| formula | symmetry | system | method | a-axis length [angstrom] | cell parameter along the c axis [angstrom] | density [g/cc] | mean nearest-neighbor separation [angstrom] | min. Ga–1NN distance [angstrom] | maximum distance from Ga to its first-shell neighbors [angstrom] |
|---|---|---|---|---|---|---|---|---|---|
| tetragonal MnGaSn | I4mm, no. 107 | +0.5% biaxial strain parallel to (001) | r²SCAN | 3.540 | 8.894 | 7.251 | 2.837 | 2.830 | 2.969 |